First-principles data

LAK ΔSCF on r2SCAN geometries gives an O atom (neighbours Ga at 1.85 Å (which has 4 O), In at 2.10 Å (5 O), In at 2.19 Å (6 O)) in a-In–Ga–Zn–O with cation ratio In:Ga:Zn = 3:1:1 (defect-free, quenched sample 2) (remark: not checked against measurements; a learned potential made the glass) an O 1s XPS binding energy shift vs. the mean over O atoms in the defect-free film of 0.35 eV.
scalar-relativistic r2SCAN predicts that an isolated pair of neutral Kr and Sb atoms (lowest electronic state found) has a highest occupied orbital eigenvalue ε_H at 2.2 Å of -3.76 eV, a highest occupied orbital eigenvalue ε_H at 2.4 Å of -3.87 eV, a highest occupied orbital eigenvalue ε_H at 2.6 Å of -3.99 eV, a highest occupied orbital eigenvalue ε_H at 2.8 Å of -4.54 eV, a highest occupied orbital eigenvalue ε_H at 3 Å of -4.95 eV and a highest occupied orbital eigenvalue ε_H at 3.25 Å of -5.31 eV.